near-interface oxygen vacancy in a-HfO2/a-Al2O3, 1.9 Å into the amorphous Al2O3 from interface 1 / TASK (remark: one site in one model; a metastable level in HSE06; the same calculation in HSE06 missed its lab check) / transition level above valence band of amorphous HfO2 (+1/0): 3.27 eV
Hf-site Ta near the a-HfO2/a-SiO2 interface, 0.1 Å into the amorphous HfO2 from interface 2, at a site bonded to 7 O / r²SCAN (remark: one site in one model; the glass itself may hold the carrier; includes a wider rearrangement of the stack; not converged with the cell's size; the same calculation in HSE06 missed its lab check) / transition level above valence band of amorphous HfO2 (-1/-3): 3.91 eV